First-principles data

PBEsol predicts that YIrH3 (Pm-3m) has a theoretical density of 9.70 g/cm³ and a Fermi-level density of states of 0.317 per eV per atom.
r2SCAN predicts that ScGa$_{3}$Al$_{2}$ (P4/mmm, No. 123) has a theoretical density of 5.08 g/cm³, an energy above the convex hull of competing phases of 75 meV atom⁻¹, a cohesive energy of the solid of 3.55 eV per atom and a Fermi-level density of states of 0.41 per eV per atom.
r2SCAN+rVV10 gives Ba$_{2}$HgO$_{3}$ (R$\bar{3}$m, No. 166) (remark: without LO-TO splitting) a highest optical phonon frequency at Γ of 660 cm-1.
HSE06 predicts that Ca3Lu(BO3)3 (Ama2) has a calculated energy band gap of 6.0 eV.
r2SCAN gives Ra$_{2}$LaTaO$_{6}$ (I4/m, No. 87) an average volume per atom of 17 Å³ per atom.
HSE06 gives CuHgSeCl (Pbam, No. 55) a calculated energy band gap of 1.8 eV.
r2SCAN predicts that RbHgAs (Cmcm, No. 63) has an average volume per atom of 36 Å³ per atom.
r2SCAN+rVV10 predicts that Sc4N2S3 (C2/m) has a highest hole effective mass in any crystal direction of 4.50 m₀, a vertical energy spacing from the valence band edge to the next band below of 0.99 eV, a minimum CB to CB+1 separation ΔE$_{min}$ around the CBM of 0.97 eV, a minimum splitting between the top two valence bands near the VBM of 0.51 eV and a limited DOS effective mass of electrons of 1.40 m₀.
a learned potential, at 300 K with vibrations, on a structure that the potential relaxed and DFT didn't predicts that Pr$_{2}$MgCu$_{6}$ (C2/m, No. 12) has a volume at 300 K from a machine-learned potential including vibrational effects of 17.14 Å³ per atom.
r2SCAN gives CsCo$_{2}$VS$_{6}$ (Cm, No. 8) a magnetic moment of 0.0 μB per atom.
phonons at Γ and the response to a field (r2SCAN+rVV10) gives 2H-MoSeS (temperature: 300, bands: hse06, carriers: holes, doping: 19) a static permittivity entered in the AMSET transport calculation of 12.7 and an effective POP energy of 35 meV.
r2SCAN predicts that Ag2HgSnS4 (I-42m) has an average volume per atom of 25 Å³ per atom.